Simulation summary

DFT-r2SCAN predicts that Bi2BaB4O10 (P21/c, no. 14) has an elastic constant (C46) of 0.7 GPa. DFT-r2SCAN gives Ga3RhY (Pm-3m, no. 221) an elastic constant (C11) of 179 GPa, an elastic constant (C12) of 83.0 GPa and an elastic constant (C44) of 67.4 GPa.